{"compound": "lithium scandium oxide (LiScO2)", "space_group": "I41/amd, no. 141", "method": "r²SCAN with HSE06 band edges", "p-type Fermi-level pinning energy relative to the valence band maximum [eV]": 1.29, "n-type pinning energy below the conduction band minimum [eV]": 0.22}
{"compound": "F2 In1(111) surface", "space_group": "C2/c, no. 15", "system": "F-terminated, with F and F beneath, from the bulk band edges", "method": "hybrid DFT (HSE06)", "IP [eV]": 5.83}
{"compound": "wurtzite gallium mononitride", "system": "interstitial Na diffusion, charge state +1", "method": "DFT (r2SCAN)", "ΔEm ([0 0 1] direction) [eV]": 2.48, "upper limit of the migration energy for three-dimensional diffusion [eV]": 2.66}
{"compound": "Bi2CuO4", "space_group": "P4/ncc", "system": "O migration by the interstitial mechanism, charge: -2, path: the easiest", "method": "r²SCAN on a learned potential's paths", "diffusion energy barrier [eV]": 1.00}
{"compound": "Bi4 O11 Ta2(101) surface", "space_group": "P-1, no. 2", "system": "terminated by 2 O (out of BiO2), with Bi (out of BiO2) and Bi beneath", "method": "DFT (r2SCAN)", "surface formation energy [J/m^2]": 0.57}
{"compound": "tungsten(IV) telluride (WTe2)", "space_group": "Pmn21, no. 31", "system": "isolated Mn solute atom", "method": "r²SCAN+rVV10", "remark": "it replaces W", "dissolution energy at saturation [eV]": 0.90, "solute relaxation volume [Å³ per solute atom]": -0.1, "impurity moment μ_imp [μ_B]": 2.7}
{"compound": "Ag1 P2 Se6 V1", "space_group": "P1, no. 1", "method": "r²SCAN+rVV10", "calculated minimum direct band gap [eV]": 0.63}
{"compound": "Ca2 Ga2 Zn15", "space_group": "R-3m, no. 166", "system": "isolated Zr solute atom", "method": "DFT (r2SCAN)", "remark": "it replaces Ca", "dissolution energy at saturation [eV]": 0.51, "solute relaxation volume [Å³ per solute atom]": -12.0}
{"compound": "wurtzite BeO", "space_group": "P63mc", "system": "B on Be's site next to interstitial H", "method": "hybrid DFT (HSE06)", "remark": "B_Be–H_i(-4) may not be converged", "complex binding energy (isolated defects minus complex) for B_Be′′′ + H_i′ → (B_Be–H_i)′′′′ [eV]": 0.69}
{"compound": "Br1 La5 Sb3(10-11) surface", "space_group": "P63/mcm, no. 193", "system": "terminated by a half layer of Br, with La beneath", "method": "r²SCAN+rVV10", "vacuum work function [eV]": 2.98}
{"compound": "Ca1 Co1 O8 Te2(010) surface", "space_group": "Cmmm, no. 65", "system": "terminated by 2 O, with CaCoTe2O4 beneath, from the bulk band edges", "method": "r²SCAN+U", "electron affinity χ [eV]": 5.65}
{"compound": "As2 Eu1 Mn2(10-12) surface", "space_group": "P-3m1, no. 164", "system": "terminated by a half layer of Eu, with Mn beneath", "method": "DFT (r2SCAN)", "vacuum work function [eV]": 2.62}